SrAl4S7 (space group #31) by r2SCAN -> highest phonon frequency ω_max 552 cm^-1, arithmetic mean of the phonon frequencies 264 cm^-1, θD (from mean phonon frequency) 506 K, largest phonon band gap 29 cm^-1, zero-point vibrational energy 49.1 meV per atom, specific heat capacity at constant volume cV (T = 298 K) 0.606 J/g·K
Zr4GaC3 (space group P63/mmc) by r2SCAN -> highest phonon frequency ω_max 644 cm^-1
Bi4In2S9 (space group #165) by r2SCAN+rVV10 -> highest phonon frequency ω_max 312 cm^-1, arithmetic mean of the phonon frequencies 155 cm^-1, θD (from mean phonon frequency) 297 K, largest phonon band gap 0 cm^-1, zero-point vibrational energy 28.8 meV per atom, specific heat capacity at constant volume cV (T = 298 K) 0.261 J/g·K
Ti8ON4 (space group #115) by r2SCAN -> highest phonon frequency ω_max 658 cm^-1, arithmetic mean of the phonon frequencies 357 cm^-1, θD (from mean phonon frequency) 685 K, largest phonon band gap 89 cm^-1, zero-point vibrational energy 66.4 meV per atom, specific heat capacity at constant volume cV (T = 298 K) 0.548 J/g·K